Calculated properties

[HSE06 hybrid DFT] Ti₄Cu [I4/m] (remark: without LO-TO splitting): highest-frequency Γ mode without LO–TO splitting = 246 cm-1